## a (100) superlattice of anatase TiO2 and SiO2, 2 and 2 cation planes in turn, stress-free, space group P2/m, the ideal anatase cell's axes, single domain at 0 K and fixed strain
r²SCAN+rVV10 with PBEsol's Born charges and ε∞ results
remark: this method missed its lab check
Tr(ε_static)/3: 16.6
out-of-plane static relative permittivity: 11.7
static relative permittivity along the a axis: 11.6
zero-frequency dielectric constant for E ∥ b: 24.4
static permittivity εc: 13.8

## hydroxylated (101) face of α-cristobalite SiO2 with 4.9 OH nm⁻² present as single silanols, band of the O-H stretch of OH bonded to Si (one mode per cell) at the reacting site after the step O-SiMe3* + MoO2Cl2 → O-MoO2Cl* + SiMe3Cl (earlier: SiMe3(NMe2) binds at O-H and loses NMe2 as HNMe2), 1.6 nm² surface cell
rev-vdW-DF2 results
remark: such values missed their lab check in r2SCAN+rVV10; the product may have lower forms
harmonic vibrational wavenumber ν̃: 3713 1/cm

## In-P hydrolysis step in acidic wet etching of InP (modeled by the In(OH)2(H2O)-PH2 cluster) with aqueous H3O⁺, cluster-continuum, 1 added explicit waters, etchant at 1 M, hydrolysis path
LC-ωPBE-D3(BJ)/SMD//B3LYP-D4 results
remark: this method missed its lab check; the metal has fewer neighbors than in many solids, so may react far more easily than its film; the metal may hold too few waters; with so few waters the barrier may be far off; ωB97M-V's barriers on metals are below measured ones
overall free-energy barrier ΔG‡ (25 °C, largest climb from the reactants or any earlier minimum): 93.3 kJ mol⁻¹
log10(k_Eyring/s⁻¹) per bond at 25 °C with 1 mol/L etchant: -3.6

## PtSe2 monolayer on a polar single-layer CuBiP2S6 substrate, supercell √3×√3 over 1×1, rotated 30°, polar layer adapted to fit, change from the polar dipole pointing away from PtSe2 to pointing toward PtSe2
rev-vdW-DF2 results
remark: not checked against measurements; sensitive to the choice of valence shells
energy change per unit area: -1.84 meV Å⁻²

## the reaction MoO2NBr* → MoO2Br* + N* on Mo/N-terminated β-Mo2N(001)
optB88-vdW//rev-vdW-DF2 results
remark: this method puts whole depositions too far uphill
reaction energy for separately adsorbed reactants and products: -0.24 eV

## hydroxylated monoclinic HfO2(-111), with 2.3 terminal OH and 2.3 bridging OH per nm², O atom (in C9H21O3Ti; bonded to C and Ti) of the adsorbed product of the step O-H* + Ti(OiPr)4 → O-Ti(OiPr)3* + iPrOH, coverage 0.76 per nm²
r²SCAN ΔSCF on r²SCAN+rVV10 geometries results
remark: not checked against measurements; the product may have lower forms
O 1s core-level shift (CLS) vs. O bonded to C and Ti in gas-phase Ti(OiPr)4: -0.03 eV
initial-state part of the O 1s shift (relative to O bonded to C and Ti in gaseous Ti(OiPr)4): 0.99 eV

## hexagonal GaN, Fe_Ga-P_N associate, charge +1, spin 2, about C3v symmetry, nucleus: N with 1 Fe at 1.91 Å and 3 Ga at 1.96 to 1.98 Å, 1.91 Å from the atom with the most spin, mean of 3 alike
HSE06 hybrid DFT results
remark: may be spin-contaminated
integrated p spin density inside the atomic PAW sphere: 0.074 electrons

## a-InZnO (In:Zn = 5:1), O atom (bonded to 4 In; 3.37 Å from the defect) at an O vacancy holding two H (charge 0; as two H on metals; the missing O was bonded to 3 In; nearest metals In at 2.0 Å, In at 2.1 Å, In at 2.2 Å, In at 3.3 Å and Zn at 3.3 Å)
LAK on r²SCAN geometries results
remark: such values missed their lab check; a learned potential made the glass
C_Q(¹⁷O): 3.02 MHz